We ran SevenNet-0 (machine-learned potential) on ZrMn₆GaPb₅ (P6̄m2) (remark: not the ground state) and found that its ΔHf is 0.2 eV atom⁻¹.
We ran HSE06 hybrid DFT on Sr₄Cd₅La (P4/mmm) and found that its DOS near EF (about ±0.2 eV) is 0.725 states/eV per atom.
We ran SCAN on Rb₂ReCl₆ (Fm3̄m) (on the lattice of K2ReCl6) and found that its net magnetic moment μ is 0.3 μB per atom.
When PuAl (P4/mmm) is calculated with PBEsol+D3(BJ)-ATM, the calculated bandgap energy is 0.0 eV.
When Ti2MnCdC (P4/mmm) is calculated with GAM (remark: doubtful: a missing or small moment may come from starting with too little spin, or none), the ΔHf is 0.1 eV atom⁻¹.
When Pd₃In (Pm3̄m) (+1.6% uniaxial strain along [111], other dimensions held) is calculated with SevenNet-l3i5 (machine-learned potential), the elastic strain energy is 2.825 meV per atom and the uniaxial stress (tension positive) is 3.339 GPa.
We ran DFT (PBEsol) on NbWTi₄Si₂C₈ (Pm) and found that its volume per atom is 12 Å^3/atom.
We ran MGGAC on W₄Ru₂CoCu (Amm2) and found that its calculated bandgap energy is 0.0 eV.